- CsLiMnTe2 (#119): LAK (remark: not the ground state) magnetic moment 1.00 μ_B/atom
- VS (#8), on the lattice of NbS: DFT (LDA) magnetic moment 0.00 μ_B/atom
- TaTi2N3 (P63mc), on the lattice of TaW2N3: vdW-DF-cx magnetic moment 0.15 μ_B/atom
- V3Au5 (Amm2): MS-B86bl magnetic moment 0.85 μ_B/atom